DFT results

According to r2SCAN meta-GGA, an O vacancy with added N near the interface of amorphous Al2O3 on amorphous In3GaZn2O8 (0.4 Å into the amorphous Al2O3 from interface 1) (remark: one site in one model; a metastable level in HSE06; the same calculation in HSE06 missed its lab check) has a (+1/0) charge transition level above the VBM of amorphous In3GaZn2O8 of 0.66 eV and a (0/-1) charge transition level above the VBM of amorphous In3GaZn2O8 of 0.63 eV.